Relaxed structures from a DFT study of the aqueous oxidation of the Ge-Ge bond of GeH(OH)2-GeH3 (a cluster model of germanium) by ClO⁻; 3 further explicit waters, multistep oxidation

They can include metastable forms and fragments. Learned potentials proposed many of the starting structures.

The reactants' complex (1 Cl, 2 Ge, 12 H and 6 O atoms, charge -1, singlet), relaxed in B3LYP-D4 in a continuum of water:
21
pbc="F F F"
O 1.154 -0.427 1.325
Ge 2.05 0.012 -0.193
O 2.346 -1.541 -1.083
Ge 0.692 1.523 -1.544
O -1.236 -1.222 0.491
Cl -1.876 -2.42 1.515
O -2.379 1.114 1.026
O -0.231 -2.37 -1.673
O -0.058 1.863 2.438
H 0.24 -0.762 1.071
H 3.44 0.468 0.278
H 1.476 -1.898 -1.389
H 1.367 1.744 -2.912
H 0.541 2.879 -0.83
H -0.699 0.903 -1.759
H -2.004 0.206 0.819
H -3.139 0.947 1.603
H -0.587 -1.886 -2.432
H -0.656 -1.942 -0.87
H -0.922 1.707 1.995
H 0.481 1.103 2.125

The products' complex (1 Cl, 2 Ge, 12 H and 6 O atoms, charge -1, singlet), relaxed in B3LYP-D4 in a continuum of water:
21
pbc="F F F"
O -0.202 -2.662 -1.028
Ge 0.566 -2.075 0.473
O -0.652 -1.634 1.7
Ge 2.407 0.541 1.081
O 1.456 -0.59 0.005
Cl -2.432 -0.809 -2.232
O 0.212 0.923 -1.93
O -0.681 2.511 0.122
O -2.281 0.312 0.733
H -0.903 -2.061 -1.384
H 1.473 -3.166 1.025
H -1.247 -0.901 1.382
H 3.6 -0.255 1.634
H 1.472 1.027 2.199
H 2.833 1.666 0.132
H -0.61 0.422 -2.128
H 0.699 0.336 -1.304
H -1.189 3.264 -0.215
H -0.342 2.044 -0.684
H -1.754 1.135 0.597
H -2.423 -0.028 -0.18

An intermediate (1 Cl, 2 Ge, 12 H and 6 O atoms, charge -1, singlet), relaxed in B3LYP-D4 in a continuum of water:
21
pbc="F F F"
O -0.942 -1.079 1.201
Ge 0.684 -0.195 1.247
O -0.206 1.403 1.83
Ge 1.705 0.958 -0.665
O 1.521 -1.895 0.279
Cl 1.431 -3.406 1.083
O -2.122 -0.221 -1.126
O -0.067 -2.09 -2.011
O -1.61 2.424 -0.252
H -0.809 -2.026 1.042
H 1.44 -0.547 2.545
H -0.768 1.235 2.602
H 1.882 2.447 -0.297
H 0.825 0.874 -1.923
H 3.093 0.378 -0.998
H -1.962 0.742 -1.019
H -1.807 -0.578 -0.26
H -0.742 -1.402 -1.839
H 0.518 -2.049 -1.219
H -1.103 2.09 0.539
H -0.962 2.935 -0.759
